optB86b-vdW predicts that WSSe bilayer (SeWS/SWSe from the bottom) with AbA AbA registry (8 GPa out-of-plane compression, bottom-to-top site notation, anions capitalized) (remark: not checked against measurements; sensitive to the choice of valence shells) has a relative stacking enthalpy (AbA BcB set to zero) of 334.25 meV per unit cell and a vertical distance between the nearest atomic planes of adjacent layers of 3.111 Å.